Calculated properties

compound  case  method  remark  energy of the final state with respect to the neutral dangling bond plus free H2 [eV]  energy of the separated products relative to the separated reactants [eV]
Ga dangling bond back-bonded to three N atoms near the interface of SiO2 on the polar faces of GaN  0.7 Å into the GaN from interface 1, the Ga face, (0001), of GaN against SiO2, total charge 0, reaction: Ga• + H2 → Ga-H + H  HISS  one path at one site in one model; the released atom ends up bonded, not free; not checked against measurements  0.44  1.06